Task: estimate the MS-B86bl result for rock-salt SiC [Fm-3m].
Answer: near-Fermi-level density of states (DOS, window half-width ≈ 0.2 eV) 0.128 states/eV per atom and energy difference ΔE with respect to the R3m phase 759.0 meV atom⁻¹

Q: What does DFT-PBEsol give for Ga3AsTe3 [No. 160]?
A: The near-Fermi-level density of states (DOS, window half-width ≈ 0.2 eV) is 0.304 states/eV per atom.

Q: What does DFT-r2SCAN give for W5Mo4Fe [No. 123]?
A: The near-Fermi-level density of states (DOS, window half-width ≈ 0.2 eV) is 0.492 states/eV per atom, the spin polarization P close to the Fermi level is -12.02 % and the largest atomic spin magnetic moment is 2.483 μB.

Task: estimate the TPSS result for L12 TiPt3 [Pm-3m] (remark: doubtful).
Answer: near-Fermi-level density of states (DOS, window half-width ≈ 0.2 eV) 0.475 states/eV per atom

Q: What does DFT (LDA) give for CrPt6Cu [No. 225] (under 6 GPa)?
A: The near-Fermi-level density of states (DOS, window half-width ≈ 0.2 eV) is 1.073 states/eV per atom, the spin polarization P close to the Fermi level is 22.79 % and the largest atomic spin magnetic moment is 2.032 μB.

Q: What does HSEsol give for Sr2Cu2Al [No. 166] (ε_biax = -1.2% in the (0001) plane)?
A: The near-Fermi-level density of states (DOS, window half-width ≈ 0.2 eV) is 0.500 states/eV per atom.

Task: estimate the SG4 result for HfMo8 [No. 139].
Answer: near-Fermi-level density of states (DOS, window half-width ≈ 0.2 eV) 0.513 states/eV per atom

Task: estimate the DFT-HSE06 result for InGa2 [I4/mmm] (+2% biaxial strain in the (001) plane).
Answer: near-Fermi-level density of states (DOS, window half-width ≈ 0.2 eV) 0.384 states/eV per atom and average Fermi velocity 14.38 10⁵ m/s

Q: What does DFT-r2SCAN give for ZnSiSe [No. 156] (under 1 GPa)?
A: The near-Fermi-level density of states (DOS, window half-width ≈ 0.2 eV) is 0.298 states/eV per atom and the average Fermi velocity is 8.986 10⁵ m/s.

Q: What does DFT-HSE06 give for PuPt2Si2 [No. 129] (ε_biax = +1.5% in the (001) plane) (remark: not the ground state)?
A: The near-Fermi-level density of states (DOS, window half-width ≈ 0.2 eV) is 0.369 states/eV per atom, the spin polarization P close to the Fermi level is 10.59 % and the largest atomic spin magnetic moment is 4.939 μB.

Q: What does mBEEF give for PdPt5 [C2/m] (on the lattice of CoPt5)?
A: The near-Fermi-level density of states (DOS, window half-width ≈ 0.2 eV) is 1.599 states/eV per atom.

Task: estimate the DFT (LDA) result for Ti2SnSSe5 [No. 156].
Answer: near-Fermi-level density of states (DOS, window half-width ≈ 0.2 eV) 0.242 states/eV per atom